First-principles data

gas-phase reaction RuCl3F + HF → RuCl2F2 + HCl | transition-state theory with Eckart tunneling on r2SCAN-D4//ωB97X-D3(BJ) (remark: the same calculation in ωB97M-V missed its lab check on rates; a ground state's spin is unsure; needs a change of spin, so may be far slower; another path, which needs no crossing of spins, may set the rate) | log10 of the rate constant in cm³ molecule⁻¹ s⁻¹ (100 °C, quintet path, high-pressure limit) -10.0 | log10 of the rate constant in cm³ molecule⁻¹ s⁻¹ (200 °C, quintet path, high-pressure limit) -10.4 | log10 of the rate constant in cm³ molecule⁻¹ s⁻¹ (300 °C, quintet path, high-pressure limit) -10.7 | log10 of the rate constant in cm³ molecule⁻¹ s⁻¹ (400 °C, quintet path, high-pressure limit) -10.9
In-Ga-O in the amorphous phase (In:Ga at. ratio 1:5), O atom (bonded to 3 Ga; 3.78 Å from the defect) at an O vacancy holding two H (charge +2; as one H on metal and a hydroxyl; the missing O was bonded to 3 Ga; nearest metals Ga at 1.9 Å, Ga at 2.2 Å, Ga at 2.3 Å, In at 3.5 Å and Ga at 3.7 Å) | HSE06 on r2SCAN geometries (remark: such values missed their lab check; a learned potential made the glass) | quadrupole coupling C_Q of ¹⁷O 6.25 MHz
sapphire (Al2O3), Rh substitutional on Al, charge -2, spin 1, about C3 symmetry, nucleus: O with 3 Al at 1.76 to 1.88 Å and 1 Rh at 2.13 Å, 2.13 Å from the atom with the most spin, mean of 3 alike | HSE06 | principal ¹⁷O hyperfine value (smallest in size) -18.5 MHz | principal ¹⁷O hyperfine value (middle in size) -18.7 MHz | principal ¹⁷O hyperfine value (largest in size) -33.1 MHz | core-polarization part of the isotropic ¹⁷O hyperfine coupling 3.06 MHz
BiSbTe3 in P2/m, Ge substitutional on Te, ordered alloy, 2n site, 1 Sb + 2 Bi nearest neighbours at a mean 3.04 Å | HSE06 (remark: an unsure finite-size correction; spin-orbit coupling matters here, and is left out; this method missed its lab check) | transition level above valence band (0/-2) 0.15 eV | transition level below conduction band (0/-2) 0.49 eV
reaction Si3H8* → SiH3SiH2* + SiH3* on Ni-terminated δ-Ni2Si(100) (axes b < a < c) precovered with 5.7 Cl per nm², slab cell with a surface area of 1.05 nm² | harmonic transition-state theory on RPBE//rev-vdW-DF2 (remark: only an estimate, as no saddle converged) | log10 of the reaction probability per collision from the gas (300 °C, if the layer doesn't block it) -13.9
(101)-oriented alpha-cristobalite SiO2 with a silanol number of 4.9 OH/nm2 (all single silanols), reaction O-H* + BCl3 + MeNH2 → O-BCl2* + MeNH2·HCl (first ligand exchange), A_cell = 1.63 nm² | RPBE//r2SCAN+rVV10 (remark: r2SCAN+rVV10 missed its lab check on barriers; a barrierless path may exist; a higher saddle may lie on the way; the saddle covers only a later part of the step; the saddle covers only part of the step) | reverse barrier (from the adsorbed products) 0.24 eV
reaction (CH3)3CNH2* → CH3C(CH2)(CH3)NH2* + H* on Ru(0001) precovered with 0.6 p-cymene per nm², 1.59 nm² cell, cymene: p-cymene | optB88-vdW//rev-vdW-DF2 (remark: the same calculation in rev-vdW-DF2 missed its lab check on clean surfaces' barriers; any barrier to entering the layer is left out) | energy of the transition state relative to the gas-phase reactant -0.59 eV
clean germanium (111) surface with a 2×2 array of adatoms, reaction SiCl4(g) → SiCl3* + Cl* (dissociative adsorption; SiCl3 goes to the Ge rest atom and Cl to the Ge adatom) at an adatom and the nearest rest atom (bare Ge and bare Ge), in-plane supercell area 1.66 nm² | r2SCAN+rVV10 (remark: this method missed its lab check on barriers) | activation barrier (from the adsorbed state) 0.59 eV | transition-state energy (relative to the separated reactants) 0.11 eV | reverse barrier 1.38 eV | overall barrier (largest rise from any state to a later one) 0.59 eV
β-Si3N4(0001) at a coverage of 6.0 F nm⁻² plus 6.0 NH nm⁻², reaction Si* + F* + CF3COOH(g) → Si(CF3COO)* + HF(g) at a top Si atom (originally bonded to 3 N and 1 F), 1.50 nm² slab cell | ωB97M-V//r2SCAN+rVV10 (remark: not checked against measurements) | reaction energy of the ligand's uptake 0.37 eV
amorphous multicomponent oxide with In, Ga and Zn cations in a mole ratio of 1:2:1, Ga atom (bonded to 4 O; 3.16 Å from the defect) at an O vacancy holding two H (charge +2; as one H on metal and a hydroxyl; the missing O was bonded to 2 Ga and 1 Zn; nearest metals Ga at 1.6 Å, Zn at 2.7 Å, Ga at 2.8 Å, Ga at 2.8 Å and Ga at 3.1 Å) | HSE06 on r2SCAN geometries (remark: such values missed their lab check; a learned potential made the glass) | quadrupole coupling C_Q of ⁷¹Ga 23.3 MHz
Ge on Si's site near the interface of SiO2 on Si0.75Ge0.25(110) strained to Si, 5.0 Å into the amorphous SiO2 from interface 1, at a site bonded to 4 O, Fermi level at the VBM of Si0.75Ge0.25, against Ge and Si | HSE06 (remark: one site in one model; not checked against measurements) | formation energy (charge 0) 3.78 eV
CHCHCH* → CHCHC* + H* step on a θ-CuAl2(101) slab with mixed Al/Cu termination | harmonic transition-state theory on r2SCAN+rVV10//rev-vdW-DF2 (remark: the same calculation in rev-vdW-DF2 missed its lab check on barriers; the surface itself rearranges) | log10 of the forward rate constant in s⁻¹ (200 °C) 2.4 | log10 of the forward rate constant in s⁻¹ (300 °C) 4.3 | log10 of the forward rate constant in s⁻¹ (400 °C) 5.7 | log10 of the backward rate constant in s⁻¹ (300 °C, per site at unit coverages) 3.8